Simulation summary

MnRhCoGa (F-43m, #216) was studied in MACE-MPA-0 (machine-learned potential), where its lowest optical phonon at the zone centre (negative if imaginary) equals 194.9 cm⁻¹.
Sn2SeS (Pm, #6) was studied in M06-SX, where its theoretical band gap equals 0.94 eV.
The (100) surface of AuAg4In (Cmmm) (8.2 Å film) was studied in DFT (LDA) (remark: doubtful: it includes the strain energy of another functional's geometry), where its surface energy equals 1.24 J/m2.
Within SCAN, an isolated sheet of 2H-MoSSe (2-layer) is found to have a theoretical smallest direct gap of 1.016 eV.
Within DFT-r2SCAN, Al2PBi (I-42d, #122) is found to have a formation energy of -0.32 eV/atom.
Within DFT-PBEsol, the (100) surface of GaB2P3 (Imm2) (10.1 Å film) is found to have a surface energy of 1.23 J/m2.
Within DFT-HSE06, Tl_Cs in CsCaBr3 (Cmcm, #63) (1/6 substitution) is found to have a theoretical widest gap near the Fermi level of 5.470 eV and a theoretical gap between filled and empty levels of 5.470 eV.
Within DFT-PBEsol, a (10-10) slab of Sc2Ni3Zn (P6_3/mmc, #194) (8.6 Å slab) is found to have a density of states within about 0.2 eV of the Fermi level of 0.810 states/eV per atom.
Ba2ZnAsSb (P2_1/m, #11) was studied in DFT-r2SCAN, where its lattice constant a equals 7.891 Å, its lattice constant b equals 4.635 Å, its lattice constant c equals 10.09 Å and its β of the conventional cell equals 106.7 °.
Within PBEsol+DMFT, Cr_Pt in L10 CoPt (P4/mmm, #123) (with 12.5% chromium) is found to have a largest lasting moment of a d shell in the paramagnet of 2.699 μB and a largest instantaneous moment of a d shell of 3.249 μB.
Within r2SCAN+rVV10, Te substituting for Al in rhombohedral BiAlO3 (R3c) (1 in 8) is found to have a substitution energy of 9.89 eV.
Within TM, GaAl3P2Sb2 (Cm, #8) (remark: doubtful) is found to have an electron effective mass of 0.34 m_e.